DFT results

ordered BaPdSi₀.₅Ge₂.₅ (Amm2, No. 38) by HSE → calculated band gap 0.00 eV
HfSiO₄ (hafnium(IV) silicate) (P6₃mc, No. 186) by r2SCAN+rVV10 → calculated smallest direct gap 5.203 eV
Ni2GaSb (P-6m2) by HSE → volume 15.4 Å³/atom
NiVP₂ (P6₃/mmc, No. 194) by r²SCAN → density of states within about 0.2 eV of the Fermi level 0.488 states/eV per atom
Rb₂LaBiS₄ (P2/m, No. 10), under an applied pressure of 4 GPa by HSE → lowest optical phonon at the zone centre (negative if imaginary) 40.01 cm⁻¹
Cd₃SnSe₄ (I4̄2m, No. 121), -2% strain applied along the [100] axis by HSE → lowest optical phonon at the zone centre (negative if imaginary) 36.04 cm⁻¹
MgCd₂S₂Te (P3m1, No. 156), under an applied pressure of 3 GPa by r²SCAN (remark: without LO-TO splitting) → highest zone-center phonon frequency 318 cm-1
BiSAt (P2₁/m, No. 11), +3% strain applied along the [100] axis by rVV10 → calculated band gap 1.17 eV